{"compound": "AlN", "system": "Ru_Al center, charge 0, spin 1/2, about C1 symmetry, nucleus: Al with 4 N at 1.88 to 1.90 Å, 3.13 Å from the atom with the most spin", "method": "PBEsol on HSE06 geometries", "remark": "the isotropic part lacks core polarization", "isotropic ²⁷Al HFCC [MHz]": 12.2, "b(²⁷Al) = (A∥ − A_iso)/2 [MHz]": 0.91}
{"compound": "α-Al2O3", "space_group": "R-3c", "system": "nearest-neighbor Hf_Al–V_O pair, charge -1, spin 1, about C1 symmetry, nucleus: Al with 5 O at 1.88 to 2.02 Å, 3.02 Å from the atom with the most spin", "method": "PBEsol on HSE06 geometries", "remark": "the ground state is unsure; the isotropic part lacks core polarization", "isotropic ²⁷Al HFCC [MHz]": 84.7, "b(²⁷Al) = (A∥ − A_iso)/2 [MHz]": 3.99}